talc (H2Mg3O12Si4) (P-1) was studied in r²SCAN+rVV10, where its field gradient Vzz (H) equals 4.52 ×10²¹ V/m², its field gradient's asymmetry (H) equals 0.00, its quadrupole coupling size (H) equals 0.312 MHz and its highest NQR line (H) equals 0.234 MHz.

Within r²SCAN+rVV10, C10H10N2NaO4ReS2 (P-1) is found to have a field gradient Vzz (Na) of 0.77 ×10²¹ V/m², a field gradient's asymmetry (Na) of 0.80, a quadrupole coupling size (Na) of 1.95 MHz, a highest NQR line (Na) of 1.07 MHz, a field gradient Vzz (Re) of 60.9 ×10²¹ V/m² and a field gradient's asymmetry (Re) of 0.12.

Sc3Au2Sn3 (P-62m) was studied in r2SCAN, where its field gradient Vzz (Sc) equals 2.25 ×10²¹ V/m², its field gradient's asymmetry (Sc) equals 0.16, its quadrupole coupling size (Sc) equals 12.0 MHz, its highest NQR line (Sc) equals 2.56 MHz, its field gradient Vzz (Sn) equals -10.0 ×10²¹ V/m² and its field gradient's asymmetry (Sn) equals 0.31.

rhombohedral Ca3MnO6Zn (R-3c) was studied in r²SCAN+U, where its field gradient Vzz (Ca) equals -1.62 ×10²¹ V/m², its field gradient's asymmetry (Ca) equals 0.82, its quadrupole coupling size (Ca) equals 1.60 MHz, its highest NQR line (Ca) equals 0.318 MHz, its field gradient Vzz (Zn) equals -4.20 ×10²¹ V/m² and its field gradient's asymmetry (Zn) equals 0.00.

monoclinic Ac2Br8Sn (C2/m) was studied in r²SCAN+rVV10, where its field gradient Vzz (Ac) equals -14.3 ×10²¹ V/m², its field gradient's asymmetry (Ac) equals 0.72, its field gradient Vzz (Sn) equals 5.55 ×10²¹ V/m² and its field gradient's asymmetry (Sn) equals 0.39.

Ba3LaSe4 (Cmmm) was studied in r²SCAN+rVV10, where its field gradient Vzz (La) equals 1.90 ×10²¹ V/m², its field gradient's asymmetry (La) equals 0.54, its quadrupole coupling size (La) equals 9.48 MHz and its highest NQR line (La) equals 1.97 MHz.

orthorhombic Co2NbSc2 (Immm) was studied in r2SCAN, where its field gradient Vzz (Sc) equals -2.55 ×10²¹ V/m², its field gradient's asymmetry (Sc) equals 0.62, its quadrupole coupling size (Sc) equals 13.6 MHz, its highest NQR line (Sc) equals 2.79 MHz, its field gradient Vzz (Nb) equals 8.09 ×10²¹ V/m² and its field gradient's asymmetry (Nb) equals 0.87.

La2Ta3Ge4 (P21/c) was studied in r2SCAN, where its field gradient Vzz (La) equals 10.7 ×10²¹ V/m², its field gradient's asymmetry (La) equals 0.58, its quadrupole coupling size (La) equals 53.2 MHz and its highest NQR line (La) equals 11.0 MHz.

WAl6Ge (Pm-3) was studied in r2SCAN, where its field gradient Vzz (W) equals 0.00 ×10²¹ V/m², its field gradient Vzz (Al) equals 4.07 ×10²¹ V/m², its field gradient's asymmetry (Al) equals 0.18, its quadrupole coupling size (Al) equals 14.4 MHz, its highest NQR line (Al) equals 4.30 MHz and its field gradient Vzz (Ge) equals 0.00 ×10²¹ V/m².

monoclinic CaO4Y (Cm) was studied in r2SCAN, where its field gradient Vzz (Ca) equals 2.89 ×10²¹ V/m², its field gradient's asymmetry (Ca) equals 0.40, its quadrupole coupling size (Ca) equals 2.85 MHz, its highest NQR line (Ca) equals 0.601 MHz, its field gradient Vzz (Y) equals -3.75 ×10²¹ V/m² and its field gradient's asymmetry (Y) equals 0.29.

Within r²SCAN+rVV10, orthorhombic BiLa3Te2 (Immm) is found to have a field gradient Vzz (Bi) of 3.54 ×10²¹ V/m², a field gradient's asymmetry (Bi) of 0.68, a quadrupole coupling size (Bi) of 36.1 MHz, a highest NQR line (Bi) of 5.78 MHz, a field gradient Vzz (Te) of 0.62 ×10²¹ V/m² and a field gradient's asymmetry (Te) of 0.50.

orthorhombic calcium zinc oxysulfide (Pnma) was studied in r2SCAN, where its field gradient Vzz (Ca) equals -3.47 ×10²¹ V/m², its field gradient's asymmetry (Ca) equals 0.70, its quadrupole coupling size (Ca) equals 3.43 MHz, its highest NQR line (Ca) equals 0.696 MHz, its field gradient Vzz (Zn) equals -5.82 ×10²¹ V/m² and its field gradient's asymmetry (Zn) equals 0.49.

tetragonal InMnRh2 (P4/mmm) was studied in r2SCAN, where its field gradient Vzz (Rh) equals -0.52 ×10²¹ V/m², its field gradient's asymmetry (Rh) equals 0.00, its field gradient Vzz (Mn) equals 0.96 ×10²¹ V/m², its field gradient's asymmetry (Mn) equals 0.00, its quadrupole coupling size (Mn) equals 7.63 MHz and its highest NQR line (Mn) equals 2.29 MHz.

Within r2SCAN, TiRh4Al5 (P4/mmm) is found to have a field gradient Vzz (Ti) of 3.52 ×10²¹ V/m², a field gradient's asymmetry (Ti) of 0.00, a quadrupole coupling size (Ti) of 21.1 MHz and a highest NQR line (Ti) of 4.51 MHz.

trigonal BiCoF6Na (P-31c) was studied in r²SCAN+U, where its field gradient Vzz (F) equals 7.59 ×10²¹ V/m² and its field gradient's asymmetry (F) equals 0.39.

Within r²SCAN+rVV10, triclinic F16H4Sb2Zn (P-1) is found to have a field gradient Vzz (Zn) of -2.58 ×10²¹ V/m², a field gradient's asymmetry (Zn) of 0.24, a quadrupole coupling size (Zn) of 7.60 MHz, a highest NQR line (Zn) of 2.25 MHz, a field gradient Vzz (Sb) of -11.4 ×10²¹ V/m² and a field gradient's asymmetry (Sb) of 0.56.

Within r2SCAN, hexagonal Al3Hf3NiZn2 (P-62m) is found to have a field gradient Vzz (Al) of 0.57 ×10²¹ V/m², a field gradient's asymmetry (Al) of 0.92, a quadrupole coupling size (Al) of 2.03 MHz and a highest NQR line (Al) of 0.544 MHz.

Within r2SCAN, rhombohedral GeNb3Ru4 (R-3m) is found to have a field gradient Vzz (Ge) of -1.78 ×10²¹ V/m², a field gradient's asymmetry (Ge) of 0.00, a quadrupole coupling size (Ge) of 8.44 MHz and a highest NQR line (Ge) of 1.41 MHz.

orthorhombic Ba2MgTe3 (Pnma) was studied in r²SCAN+rVV10, where its field gradient Vzz (Mg) equals -0.164 ×10²¹ V/m², its field gradient's asymmetry (Mg) equals 0.24, its quadrupole coupling size (Mg) equals 0.788 MHz and its highest NQR line (Mg) equals 0.234 MHz.

orthorhombic PbSe4Tm2 (Pnma) was studied in r²SCAN+rVV10, where its field gradient Vzz (Pb) equals -4.66 ×10²¹ V/m² and its field gradient's asymmetry (Pb) equals 0.78.

Within r2SCAN, tetragonal AgCa2Ge4Ir3 (P-4m2) is found to have a field gradient Vzz (Ca) of 1.36 ×10²¹ V/m², a field gradient's asymmetry (Ca) of 0.49, a quadrupole coupling size (Ca) of 1.35 MHz, a highest NQR line (Ca) of 0.281 MHz, a field gradient Vzz (Ag) of 9.30 ×10²¹ V/m² and a field gradient's asymmetry (Ag) of 0.00.

Within r²SCAN+rVV10, orthorhombic Br5ThTl (Immm) is found to have a field gradient Vzz (Tl) of 8.84 ×10²¹ V/m², a field gradient's asymmetry (Tl) of 0.47, a field gradient Vzz (Th) of 29.9 ×10²¹ V/m², a field gradient's asymmetry (Th) of 0.12, a quadrupole coupling size (Th) of 2245 MHz and a highest NQR line (Th) of 671 MHz.

orthorhombic GePtTe (Pca21) was studied in r2SCAN, where its field gradient Vzz (Ge) equals 12.4 ×10²¹ V/m², its field gradient's asymmetry (Ge) equals 0.18, its quadrupole coupling size (Ge) equals 58.9 MHz, its highest NQR line (Ge) equals 9.79 MHz, its field gradient Vzz (Te) equals -6.60 ×10²¹ V/m² and its field gradient's asymmetry (Te) equals 0.31.

tetragonal Cl8RaSr3 (I4/mmm) was studied in r²SCAN+rVV10, where its field gradient Vzz (Ra) equals 0.014 ×10²¹ V/m², its field gradient's asymmetry (Ra) equals 0.00, its field gradient Vzz (Cl) equals -1.49 ×10²¹ V/m², its field gradient's asymmetry (Cl) equals 0.19, its quadrupole coupling size (Cl) equals 2.94 MHz and its highest NQR line (Cl) equals 1.48 MHz.

monoclinic praseodymium orthotantalate (P21/c) was studied in r2SCAN, where its field gradient Vzz (Ta) equals 11.3 ×10²¹ V/m², its field gradient's asymmetry (Ta) equals 0.67, its quadrupole coupling size (Ta) equals 864 MHz and its highest NQR line (Ta) equals 176 MHz.

Within r2SCAN, rhombohedral As2HfMg (R-3m) is found to have a field gradient Vzz (Mg) of 0.16 ×10²¹ V/m², a field gradient's asymmetry (Mg) of 0.00, a quadrupole coupling size (Mg) of 0.773 MHz, a highest NQR line (Mg) of 0.232 MHz, a field gradient Vzz (Hf) of -4.03 ×10²¹ V/m² and a field gradient's asymmetry (Hf) of 0.00.

Within r2SCAN, rhombohedral Al3CuSc2 (R-3m) is found to have a field gradient Vzz (Sc) of 0.47 ×10²¹ V/m², a field gradient's asymmetry (Sc) of 0.00, a quadrupole coupling size (Sc) of 2.50 MHz, a highest NQR line (Sc) of 0.536 MHz, a field gradient Vzz (Cu) of 1.54 ×10²¹ V/m² and a field gradient's asymmetry (Cu) of 0.00.

orthorhombic AgRbTe3Th (Cmcm) was studied in r²SCAN+rVV10, where its field gradient Vzz (Rb) equals -0.28 ×10²¹ V/m², its field gradient's asymmetry (Rb) equals 0.80, its quadrupole coupling size (Rb) equals 0.917 MHz, its highest NQR line (Rb) equals 0.506 MHz, its field gradient Vzz (Ag) equals -1.42 ×10²¹ V/m² and its field gradient's asymmetry (Ag) equals 0.12.

monoclinic Mn5O12Sn (C2/m) was studied in r²SCAN+U+rVV10, where its field gradient Vzz (Sn) equals 11.8 ×10²¹ V/m² and its field gradient's asymmetry (Sn) equals 0.00.

monoclinic Al3C3Ti2W4 (C2/c) was studied in r2SCAN, where its field gradient Vzz (Ti) equals 2.24 ×10²¹ V/m², its field gradient's asymmetry (Ti) equals 0.35, its quadrupole coupling size (Ti) equals 13.4 MHz and its highest NQR line (Ti) equals 2.83 MHz.

Within r2SCAN, cubic Al2NNiTa3 (Fd-3m) is found to have a field gradient Vzz (N) of -0.16 ×10²¹ V/m², a field gradient's asymmetry (N) of 0.00, a quadrupole coupling size (N) of 0.077 MHz and a highest NQR line (N) of 0.058 MHz.

cubic As3BaZn3 (Pm-3n) was studied in r2SCAN, where its field gradient Vzz (Ba) equals 0.00 ×10²¹ V/m², its field gradient Vzz (Zn) equals -3.07 ×10²¹ V/m², its field gradient's asymmetry (Zn) equals 0.00, its quadrupole coupling size (Zn) equals 9.06 MHz, its highest NQR line (Zn) equals 2.72 MHz and its field gradient Vzz (As) equals 10.5 ×10²¹ V/m².